Simulation summary

## CdAlSbTe [R3m]
r2SCAN meta-GGA results
bulk modulus K: 47 GPa

## LiSnP [P6₃mc]
r2SCAN+rVV10 results
bulk modulus K: 32 GPa